First-principles data

Crystal & Case & Functional & Remark & Ni 2p3/2 relative binding energy (substrate line set to zero) [eV] \\
\hline
clean (010)-oriented NiSi surface (Pnma convention, b shorter than a and c) & surface Ni atom (bonded to 4 Si, and to Zr of the adsorbate; level with the adsorbate-free surface's top heavy atom) beside intact adsorbed ZrCp(NMe2)3, areal coverage of 0.44 per square nanometer & RPBE ΔSCF on r2SCAN+rVV10 geometries & its lab check passed, but had no case like this; the thin slab distorts; the surface is metastable, as it has a lower form; partly dissociated, with a bond stretched by over 18% & -0.73 \\